{"formula": "orthorhombic HfVO4", "sg": "Cmmm", "case": "1 + 1 superlattice", "xc": "GGA-PBE", "magnetic moment per atom [μB/atom]": 0.2}